Computed values

PBEsol gives Heusler FeCo2Ge (-2% biaxial strain in the (110) plane) (remark: doubtful: the average over energy may be far from the value at the Fermi level itself, and can even change the other way) a density of states within about 0.2 eV of the Fermi level of 1.099 states/eV per atom. vdW-DF-C09 gives Ag1 Mn2 S4 Sn1 in I-42m a density of states within about 0.2 eV of the Fermi level of 0.549 states/eV per atom and a largest spin moment on one atom of 3.773 μB. LDA predicts that ZrIn3 in I4/mmm has a density of states within about 0.2 eV of the Fermi level of 0.343 states/eV per atom and a mean Fermi velocity of 6.423 10⁵ m/s. r2SCAN predicts that Co3 Fe3 Pt2 in Fmmm (-0.75% biaxial strain in the (010) plane) (remark: doubtful: it relaxed to a cell whose proportions differ from the given one's by over 8%) has a density of states within about 0.2 eV of the Fermi level of 0.642 states/eV per atom, a spin polarisation near the Fermi level of -61.38 %, a largest spin moment on one atom of 3.215 μB, an energy relative to the unstrained cell of 1.156 meV/atom and a mean in-plane stress, positive in tension of -2.122 GPa. HSE06 predicts that Co2 Fe5 Pd1 in R3m has a density of states within about 0.2 eV of the Fermi level of 0.313 states/eV per atom, a spin polarisation near the Fermi level of -24.46 % and a largest spin moment on one atom of 3.366 μB. SCAN predicts that C2 Ta1 in P6/mmm (on the lattice of TaB2) has a density of states within about 0.2 eV of the Fermi level of 0.450 states/eV per atom and a mean Fermi velocity of 8.436 10⁵ m/s. HSE06 gives Ge3 Lu1 in Cmcm (on the lattice of TiGe3) a density of states within about 0.2 eV of the Fermi level of 0.249 states/eV per atom. LDA predicts that C40 VSi2 in P6222 (+1% biaxial strain in the (11-20) plane, other dimensions held) has a density of states within about 0.2 eV of the Fermi level of 0.601 states/eV per atom. rev-vdW-DF2 gives As1 S2 in P-3m1 a density of states within about 0.2 eV of the Fermi level of 0.474 states/eV per atom, a mean Fermi velocity of 4.742 10⁵ m/s, a shear modulus (Hill average) of 17.50 GPa, a Young's modulus (Hill average) of 45.80 GPa, an elastic constant C11 of 116.8 GPa and an elastic constant C12 of 53.00 GPa. OFR2 gives Co7 Sn1 in Fm-3m a density of states within about 0.2 eV of the Fermi level of 0.995 states/eV per atom, a spin polarisation near the Fermi level of -65.46 % and a largest spin moment on one atom of 1.792 μB. LDA gives Ga2 S1 Te1 in P4/mmm (at 3 GPa) (remark: doubtful) a density of states within about 0.2 eV of the Fermi level of 0.341 states/eV per atom. r2SCAN predicts that CaF2-type NiSi2 has a density of states within about 0.2 eV of the Fermi level of 0.274 states/eV per atom, a mean Fermi velocity of 6.757 10⁵ m/s, a shear modulus (Hill average) of 58.90 GPa, a Young's modulus (Hill average) of 157.6 GPa, an elastic constant C11 of 205.2 GPa and an elastic constant C12 of 140.9 GPa. PBEsol gives Co2 Gd3 Zn1 in P4/mmm (on the lattice of Lu3Co2Zn) a density of states within about 0.2 eV of the Fermi level of 0.698 states/eV per atom, a spin polarisation near the Fermi level of 9.16 %, a shear modulus (Hill average) of 36.26 GPa, a Young's modulus (Hill average) of 98.18 GPa, an elastic constant C11 of 163.7 GPa and an elastic constant C12 of 93.90 GPa. AM05 predicts that Cl6 Fe1 In2 Pb1 in R-3 (-0.8% uniaxial strain along [11-20]) has a density of states within about 0.2 eV of the Fermi level of 0.756 states/eV per atom, a spin polarisation near the Fermi level of -100 % and a largest spin moment on one atom of 3.461 μB. LDA gives Y3PbC in Pm-3m (+0.8% biaxial strain in the (110) plane) a density of states within about 0.2 eV of the Fermi level of 0.483 states/eV per atom. HISS predicts that Au4 Ba3 Sr1 in P3m1 has a density of states within about 0.2 eV of the Fermi level of 0.466 states/eV per atom. MS1 gives WC-type ZrSe a density of states within about 0.2 eV of the Fermi level of 0.090 states/eV per atom. PBEsol predicts that Mo3 Nb2 Ta1 in P2/m (-1.5% biaxial strain in the (001) plane) has a density of states within about 0.2 eV of the Fermi level of 0.615 states/eV per atom, an energy relative to the unstrained cell of 6.544 meV/atom and a mean in-plane stress, positive in tension of -4.050 GPa. r2SCAN+SOC gives In1 Pt2 Y2 in P4/mbm (+1.5% biaxial strain in the (001) plane) (remark: doubtful) a density of states within about 0.2 eV of the Fermi level of 0.476 states/eV per atom and an energy relative to the unstrained cell of 4.718 meV/atom. BEEF-vdW predicts that Ca2 Cu3 Ge2 P2 Pd1 in C2 (+0.8% biaxial strain in the (001) plane) has a density of states within about 0.2 eV of the Fermi level of 0.267 states/eV per atom. SCAN gives Au4B in R-3m a density of states within about 0.2 eV of the Fermi level of 0.324 states/eV per atom. r2SCAN predicts that V3NiGe2Si2 in Pmm2 has a density of states within about 0.2 eV of the Fermi level of 0.574 states/eV per atom. PBEsol predicts that CuNi2In2 in P-3m1 has a density of states within about 0.2 eV of the Fermi level of 0.577 states/eV per atom. HSE06 gives Al1 B1 Ga2 P3 Sb1 in P3m1 a density of states within about 0.2 eV of the Fermi level of 0.084 states/eV per atom.